tetragonal BaCrS$_2$ in P4/nmm | r²SCAN (remark: doubtful: it includes the strain energy of another functional's geometry) | heat of formation -1.64 eV atom⁻¹
terbium nickel silicide TbNi2Si2 in I4/mmm | r²SCAN (remark: doubtful: it includes the strain energy of another functional's geometry) | heat of formation -0.84 eV atom⁻¹
orthorhombic ScNi$_4$Pt in Cmmm | r²SCAN (remark: doubtful: a missing or small moment may come from starting with too little spin, or none) | heat of formation -0.38 eV atom⁻¹
wurtzite indium(III) antimonide | optPBE-vdW (remark: doubtful: it includes the strain energy of another functional's geometry) | heat of formation -0.08 eV atom⁻¹ [experimental value: InSb (F-43m): formation enthalpy = -30.5 kJ/mol, or -0.158 eV/atom (298.15 K)]
SnGeB4O6F4 in Cm | SevenNet-l3i5 (machine-learned potential) (remark: doubtful: it includes the strain energy of another functional's geometry) | heat of formation -2.34 eV atom⁻¹
trigonal FeCoNi$_4$ in P3m1 | PBEsol | heat of formation 0.01 eV atom⁻¹
Ta4Mo3 in P6/mmm | PBEsol | heat of formation 0.00 eV atom⁻¹
GaAl4PSb4 in Imm2 | PBEsol | heat of formation -0.16 eV atom⁻¹
trigonal VSn$_2$Se$_6$ in P-31m | r²SCAN+D3(BJ) | heat of formation -0.49 eV atom⁻¹
MgZnO2 in Pmma | vdW-DF2 (remark: doubtful: it includes the strain energy of another functional's geometry) | heat of formation -2.29 eV atom⁻¹
orthorhombic MgHg$_2$Te$_3$ in Imm2 | PBEsol | heat of formation -0.36 eV atom⁻¹
tetragonal Ni$_7$Ge$_2$Si in I4/mmm | LDA (remark: doubtful: it includes the strain energy of another functional's geometry) | heat of formation -0.29 eV atom⁻¹
monoclinic Sr$_5$Zn$_2$ in C2/c | PET-OMat-S (machine-learned potential) | heat of formation -0.10 eV atom⁻¹
monoclinic Sr$_2$GaSbP in P2$_1$/m | LDA (remark: doubtful: it includes the strain energy of another functional's geometry) | heat of formation -0.88 eV atom⁻¹
cubic SnN$_2$ in Pa-3 | WC (remark: doubtful: it includes the strain energy of another functional's geometry) | heat of formation 0.08 eV atom⁻¹
triclinic Cr$_5$NiS$_8$ in P-1 | PET-OMat-S (machine-learned potential) (remark: not the ground state) | heat of formation -0.64 eV atom⁻¹
tetragonal YTiNbIr$_2$ in I-4m2 | HSE06 (remark: doubtful: it includes the strain energy of another functional's geometry) | heat of formation -0.85 eV atom⁻¹
tetragonal TaRuCu$_2$ in I4/mmm | r²SCAN+SOC | heat of formation -0.12 eV atom⁻¹
stannite CuZn2InS4 in I-42m | r²SCAN+D3(BJ)-ATM+SOC (remark: doubtful: it includes the strain energy of another functional's geometry) | heat of formation -0.86 eV atom⁻¹
guanajuatite (bismuth(III) selenide) | PBEsol | heat of formation -0.36 eV atom⁻¹ [experimental value: Bi2Se3 (R-3m): formation enthalpy = -33.9 kcal/mol (298 K, free-energy function of solid estimated, Knudsen effusion)]
orthorhombic YMoN$_3$ in Ama2 | r²SCAN | heat of formation -1.09 eV atom⁻¹
rhombohedral LaY$_3$HfZr$_3$O$_{14}$ in R-3m | PBEsol | heat of formation -3.62 eV atom⁻¹
monoclinic ordered In$_{0.625}$Ga$_{0.375}$Te$_{0.25}$Se$_{0.5}$S$_{0.25}$ in Pm | r²SCAN (remark: doubtful: it includes the strain energy of another functional's geometry) | heat of formation -0.60 eV atom⁻¹
SrMg5Se2S4 in C2 | SCAN+rVV10 (remark: doubtful: it includes the strain energy of another functional's geometry) | heat of formation -1.71 eV atom⁻¹